Task: estimate the HSE06 on r2SCAN geometries result for an O atom (bonded to 2 In and 2 Ga; 3.00 Å from the defect) at an O vacancy (charge 0; the missing O was bonded to 1 In, 1 Ga and 1 Zn; nearest metals In at 1.4 Å, Ga at 1.6 Å, Zn at 2.3 Å, Zn at 2.8 Å and Zn at 3.0 Å) in amorphous form of InGaZnO$_4$ (remark: such values missed their lab check; a learned potential made the glass).
Answer: nuclear quadrupole coupling constant C_Q of ¹⁷O 2.33 MHz